Simulation summary

| Formula | Space group | Case | Method | Remark | Result |
|---|---|---|---|---|---|
| monoclinic hafnium dioxide | P21/c | (N_O + Ti_Hf) complex, charge 0, spin 1/2, on the O site with 3 Hf at a mean 2.08 Å, about C1 symmetry, nucleus: Ti with 6 O at 1.87 to 2.29 Å and 1 N at 1.95 Å, part of the defect, 1.95 Å from the atom with the most spin | PBEsol on HSE06 geometries | transition-metal guests' couplings missed their lab check; this charge is never the stable one | ⁴⁷Ti Fermi contact term a_iso 3.57 MHz; ⁴⁷Ti anisotropic hyperfine coupling b (A∥ = a + 2b) -0.38 MHz |
| the aqueous cleavage of the Zr-O bond of Zr(OH)3-OZr(OH)3 (a cluster model of ZrO2) by HF2⁻ | - | 2 further explicit waters, etchant at 1 mol/L, an alternative to the lowest path found, a path on which the metal first binds the new group | PBE0-D3(BJ)/SMD//B3LYP-D4 | this method missed its lab check; the metal has fewer neighbors than in many solids, so may react far more easily than its film; the metal may hold too few waters; ωB97M-V's barriers on metals are below measured ones; forms with a further bridge, which can be much lower, were left out | ΔG‡ at 25 °C (maximum rise in G from the reactants or any prior minimum) 59.4 kJ mol⁻¹ |
| sinoite (disilicon dinitride oxide) | - | vanadium-on-silicon substitution, overall spin moment 0 μB when the defect charge is +1, 1 μB when it is 0 | DFT-r2SCAN | this method missed its lab check | charge-state transition level (0/+) referenced to the VBM 1.39 eV; charge-state transition level (0/+) under the CBM 4.24 eV |
| Zn0.67Mg0.33O (wurtzite), Sn content 4.17% of cation sites, compensating cation vacancies 4.17% of cation sites | - | stress-free, one Zn28Mg16Sn2O48 SQS, homogeneous ferroelectric reversal along the path through the layered-hexagonal nonpolar reference | HSE06 on r2SCAN+rVV10 geometries | not checked against measurements | energy barrier to polarisation reversal, ΔEb 26.3 meV per formula unit |
| wurtzite AlN | P63mc | Be on Al's site next to Ge on Al's site, charge 0, atom: Ge with 4 N at 1.86 to 1.89 Å, part of the defect | PBEsol ΔSCF on r2SCAN geometries | such values missed their lab check | Ge 2p XPS chemical shift vs. Ge on the Al site (q = +1) -0.60 eV |
| a parallel bilayer of GaSe in AbbA BccB stacking | - | under a vertical pressure of 1 GPa, sites lettered from the bottom, anions in capitals | optB86b-vdW | not checked against measurements; sensitive to the choice of valence shells | interlayer spacing d (between the facing atomic planes) 3.042 Å |
| amorphous In-Ga-Zn oxide (In:Ga:Zn = 3:2:1) | - | O atom (bonded to 2 In and 1 Ga; 3.00 Å from the defect) at an O vacancy (charge +2; the missing O was bonded to 3 In and 1 Ga; nearest metals In at 2.3 Å, In at 2.4 Å, Ga at 2.4 Å, In at 2.5 Å and Ga at 3.7 Å) | DFT-r2SCAN | such values missed their lab check; a learned potential made the glass | ¹⁷O NMR quadrupolar coupling parameter C_Q 5.20 MHz; electric field gradient asymmetry parameter 0.48 |
| Li on Ta's site in amorphous Ru37Ta37N26 | - | mean over sites | DFT-r2SCAN | not checked against measurements; a learned potential made the glass; only 2 sites gave a value; sites were chosen for an easy hop of the host's atom | Eb(solute–V_Ta), neighbouring pair, positive for attraction -0.24 eV |
| cubic Sc2O3 | Ia-3 | N on O's site next to a vacancy of Sc, charge 0, C1 symmetry, local vibrational mode: the only one, mainly a stretch of O-N | DFT-r2SCAN | its lab check passed, but had no case like this | change in harmonic vibrational frequency on ¹⁵N labelling of the ¹⁴N atom of the defect -26.5 cm^-1; ¹⁶O → ¹⁸O isotope shift of the harmonic frequency for an O atom 1.26 Å from the defect N atom -36.3 cm^-1 |
| a single Os adatom on Ru(0001) | - | - | transition-state theory on PBEsol with r2SCAN+rVV10's prefactor | the same calculation in r2SCAN+rVV10 missed its lab check on barriers | surface-diffusion hop rate per path, lowest-barrier direction, 25 °C 8.7 s⁻¹; surface-diffusion hop rate per path, lowest-barrier direction, 100 °C 1900 s⁻¹; surface-diffusion hop rate per path, lowest-barrier direction, 250 °C 850000 s⁻¹; surface-diffusion hop rate per path, lowest-barrier direction, 400 °C 2.5e+07 s⁻¹ |
| vanadium mononitride | P-6m2 | dissolved Ni, chemical-potential range limited by precipitation of the pure elements or by vacancies forming spontaneously, without other compounds as competing phases | RPBE on r2SCAN geometries | not checked against measurements | equilibrium activation energy for diffusion by the interstitial mechanism, relative to its most stable site (V-rich limit) 6.26 eV; equilibrium activation energy for diffusion by the interstitial mechanism, relative to its most stable site (N-rich limit) 8.21 eV |
| Fe_3 on clean Si(100)-p(2×2) with buckled dimers | - | putative global minimum, unreacted with the surface | rev-vdW-DF2 | the same calculation in r2SCAN+rVV10 missed its lab check; may include a change of the surface itself; an atom lies within the surface; rests on an intact structure that is metastable against reacting with the surface; the flat form isn't level | excess energy per atom relative to the bulk metal 0.84 eV; cohesive energy per atom of the adsorbed cluster, including its bonding to the surface, vs. free atoms (positive = bound) 4.19 eV |
| SiH3CH3 adsorbate on a C54-type TiSi2(111) slab with Si termination and 4.4 preadsorbed CH3CH(CH3)O per nm² | - | 1.36 nm² surface supercell | optB88-vdW//rev-vdW-DF2 | the same calculation in rev-vdW-DF2 missed its lab check on clean surfaces; the surface itself rearranges; the layer rearranges into a lower form than its reference; an adsorbed state may be short-lived; the search may have missed a lower arrangement of the layer | adsorption energy (negative values indicate binding) -0.29 eV |
| aqueous cleavage of the Si-O bond of Si(OH)3-OH by acetic acid | - | extra explicit waters: 3, etchant: 1 M, mechanism: associative | ωB97M-V/SMD//B3LYP-D4 | this method missed its lab check; no saddle was found, so a constrained structure stands in for it | electronic energy ΔE of the first TS (formation of the silicon-oxygen bond) with the isolated reactants as zero 20.5 kJ mol⁻¹ |
| (10-10) face of beta-Si3N4 carrying 4.5 NH2 and 4.5 NH groups per square nanometer | - | etch step (*N)2SiF2 + HCl(g) → (*N)SiClF2 + *NH (HCl breaking the Si-N back bond; once the site has reacted with 1 HF), 1.32 nm² supercell | HSE06-D3(BJ)//r2SCAN+rVV10 | - | calculated thin-slab bandgap (before the etch step, surface states included) 4.73 eV; vacuum-referenced highest occupied eigenvalue of the slab prior to the step -5.59 eV; vacuum-referenced lowest unoccupied eigenvalue of the slab prior to the step -0.86 eV; calculated energy gap Eg of the thin slab with its surface states after reaction, before product desorption 4.67 eV |
| initially clean Cu(100) with 1.0 Cl atoms added per nm² | - | recoil ejection of Cu from the surface, kick along the outward normal to Cu, 8 Cu-Cu and 1 Cu-Cl bonds to the surface, 1.67 Å below the highest atom, 1.01 nm² cell at 0 K | DFT-r2SCAN | - | mean length of its Cu–Cu bonds with the surface prior to the kick 2.53 Å; copper–chlorine bond length to the surface before the kick 2.46 Å; pre-recoil Bader charge QB of the Cu that receives the kick 0.12 e; mean Bader charge on the bonded Cl neighbors before the kick -0.58 e; mean Bader charge on the bonded Cu neighbors before the kick 0.03 e |
| Ir(100) + 13.6 S/nm² (adsorbed on the bare surface) | - | surface unit cell of 1.18 nm² | r2SCAN+rVV10 | a rebuilt layer, which a real surface needn't reach; this method missed its lab check on level shifts | electron work function 5.33 eV; work-function difference, modified minus unmodified surface -0.41 eV |
| gaseous Si(OMe)2(OtBu) | - | name: (tert-butoxo)dimethoxosilicon | binary-encounter-Bethe (BEB) theory on G0W0 levels//ωB97X-D3(BJ) | this method missed its lab check | maximum of the total ionization cross section σ_ion(E) for electron collisions 25.9 Å² |
| Cr at the coincidence interface of Mo(110) with β-Si3N4(0001) | - | one solute atom per 1.05 nm², matched at 15:2 surface cells, rotated by 19.5°, Si3N4 strained by 3.6% and 1.5% | DFT-r2SCAN | not checked against measurements; an idealized interface, with no sites tried inside the Si3N4; the fracture surfaces are metastable | free-surface segregation energy in molybdenum, solute on the Mo fracture surface, referenced to a bulk substitutional site (negative if bound) -0.38 eV |
| HfSiO4 | I41/amd | Al on Si's site next to Al on Si's site, charge 0, atom: Hf with 7 O at 2.04 to 2.19 Å, 3.2 Å from the defect | PBEsol ΔSCF on r2SCAN geometries | such values missed their lab check, which had only other elements; the frozen core may make Hf's shifts 10 to 20% too large | Hf 4f core-electron binding energy shift (ΔCEBE) relative to the pristine lattice 0.06 eV |
| a single Mg adatom at an A step (with a square microfacet) of Au(111) | - | - | transition-state theory on PBEsol with r2SCAN+rVV10's prefactor | the same calculation in r2SCAN+rVV10 missed its lab check on barriers; the adatom is metastable, as it's lower once it enters or rearranges the surface; the prefactor is assumed, and may be tenfold off; only a scale, as the barrier is under 3 kT | rate constant k(250 °C) per path for descent of the step by the exchange mechanism 1.1e+11 s⁻¹; rate constant k(400 °C) per path for descent of the step by the exchange mechanism 2.2e+11 s⁻¹ |
| H in place of one Rh atom 4.3 Å below the Al/Rh-terminated RhAl(110) surface | - | H sits at the side of the vacancy, whose formation is included | RPBE on rescaled rev-vdW-DF2 geometries | the same calculation in rev-vdW-DF2 missed its lab check on pure metals | ΔE_sub for H replacing Rh, gas-phase ½ H2 and solid Rh references 2.77 eV |
| wurtzite AlN with 16.7% Be and 16.7% Ti on the cation sublattice | - | zero stress, single Al32Be8Ti8N48 SQS, lowest-energy unconstrained switching path found, 48 f.u. reversed | r2SCAN+rVV10 | - | volume per cation at the transition state 20.80 Å3; transition-state c/a ratio 1.589; calculated energy gap (at the transition state) 1.83 eV |
| aluminium arsenide | F-43m | recoiling Al atom, primary knock-on atom with 4 bonds to As, directed along [-1 -0.72 0.65], 11° from head-on with a bonded neighbor, aimed 0.5 Å wide of the As atom 2.4 Å ahead, 144-atom system at 0 K | r2SCAN molecular dynamics | not checked against measurements; from the kinematics of one head-on collision with a free atom | E_min of Xe ions to transfer Ed (any surviving defect) 38.2 eV; knock-on threshold Eth (incident electron energy, any stable defect) 219 keV |